Computed values

DFT (PBE) gives La2FeAlO6 (space group R-3) (+1.6% biaxial strain in the (0001) plane) a net spin moment of 0.50 μB/atom.

AM05 predicts that hexagonal CrN (space group P6_3/mmc, No. 194) (in the unit cell of MoN) has a net spin moment of 0.24 μB/atom.

DFT (PBEsol) gives FeCo2Ni (space group P4/mmm) a net spin moment of 1.58 μB/atom.

DFT (PBE) gives monoclinic ordered FeS0.5Se0.5 (space group P2_1/m, No. 11) (-3% [100] uniaxial strain) a net spin moment of 0.01 μB/atom.

DFT (PBE) gives CsCl-type FeAl a net spin moment of 0.36 μB/atom.

WC predicts that tetragonal Fe2PtCo9 (space group P4/mmm, No. 123) has a net spin moment of 1.57 μB/atom.

DFT (PBEsol) predicts that PbMnTi2O6 (space group P4/mmm) has a net spin moment of 0.50 μB/atom.

DFT-LDA predicts that rhombohedral MnCoS2 (space group R-3m, No. 166) (+1% [0001] uniaxial strain) has a net spin moment of 1.08 μB/atom.

DFT (r2SCAN) predicts that hexagonal CeHgSn (space group P6_3mc, No. 186) has a net spin moment of 0.46 μB/atom.

DFT (PBEsol) predicts that tetragonal Fe3Co2Pt7 (space group P-4m2, No. 115) has a net spin moment of 1.24 μB/atom.

DFT (r2SCAN) gives rhombohedral KTiSe2 (space group R3m, No. 160) ((0001) in-plane biaxial strain of -3%) a net spin moment of 0.24 μB/atom.

PBE+U predicts that trigonal NaMnGaF6 (space group P-31c, No. 163) has a net spin moment of 0.56 μB/atom.

DFT (r2SCAN) predicts that cubic LaCoO3 (space group Pm-3m) (at 1.5 GPa) has a net spin moment of 0.27 μB/atom. Experimentally, LaCoO3 (phase not stated) has a saturation moment per atom of 0.12 μB (10 K, tensile-strained epitaxial film on LSAT(110), magnetization curve).

DFT (PBE) predicts that monoclinic Fe2CoPdNi4 (space group C2/m, No. 12) (+1.5% [010] uniaxial strain) has a net spin moment of 1.29 μB/atom.

DFT (PBEsol) predicts that orthorhombic MnCoPtNi (space group Pmmm, No. 47) ((001) in-plane biaxial strain of +3%) (remark: doubtful) has a net spin moment of 1.42 μB/atom.

DFT-LDA predicts that orthorhombic Fe2CoPd3Ni2 (space group Pmmm, No. 47) (+3% equibiaxial strain in (100), other strain components zero) has a net spin moment of 1.23 μB/atom.